Computed values

r²SCAN run on Ba2Tb2Cu2Ti2O11 (space group P4/mmm) finished: energy separation to the next valence band of the same spin = 0.00 eV
r²SCAN + SOC run on orthorhombic YTeI (space group Pmmn, orthorhombic) finished: valence-band spin splitting Δv = 0.00 meV, spin-splitting parameter α of the valence band = 0.00 eV Å, spin splitting ΔCB = 0.00 meV, conduction band spin splitting parameter αc = 0.00 eV Å